Calculated properties

CeCoSn [P4/nmm], Bi_Sn defect, with 12.5% bismuth by PBEsol => lattice constant a 4.432 Å, lattice constant c 6.647 Å, mean distance from the doped site to its 4 nearest neighbours 2.744 Å, change in volume per atom 0.911 %
WMoO4 [P-6m2] by PBE+D3(BJ) => lattice constant a 2.817 Å, lattice constant c 10.00 Å
Cs2BiSbO4 [C2], N substituting for O (next to 1 Sb), 25% N by PBE => lattice constant a 8.530 Å, lattice constant b 9.893 Å, lattice constant c 6.031 Å, mean distance from the doped site to its nearest neighbour 2.022 Å, change in volume per atom 3.497 %
Sn2GeSi [P3m1], Ga_Si defect (next to 1 Ge and 3 Sn), 1 in every 8 substituted by r2SCAN => lattice constant a 4.264 Å, lattice constant c 14.24 Å, mean distance from the doped site to its 4 nearest neighbours 2.561 Å, change in volume per atom 0.082 %
NaLiNb2O6 [R3], Zn_Na defect, 1 in every 4 substituted by PBE => lattice constant a 5.348 Å, lattice constant c 13.94 Å, mean distance from the doped site to its 6 nearest neighbours 2.229 Å, change in volume per atom -2.099 %
Sn2PtSSe5 [Cm], As substituting for Se (site 2 of 3), 6.67% As by PBE+D3(BJ) => lattice constant a 6.561 Å, lattice constant b 11.40 Å, lattice constant c 5.585 Å, mean distance from the doped site to its 3 nearest neighbours 2.650 Å, change in volume per atom -2.346 %
PtNiSiGe [P4mm] by PBEsol => lattice constant a 3.318 Å, lattice constant c 4.958 Å, density 10.79 g/cm³, mean distance to the nearest neighbour 2.438 Å, mean distance from Si to its 10 nearest neighbours 2.639 Å, mean distance from Ge to its 10 nearest neighbours 2.628 Å
YSc4N5 [Immm], Pb substituting for Sc (site 2 of 2), 1 in 12 by PBE => lattice constant a 3.270 Å, lattice constant b 4.645 Å, lattice constant c 16.42 Å, mean distance from the doped site to its 6 nearest neighbours 2.484 Å, change in volume per atom 2.597 %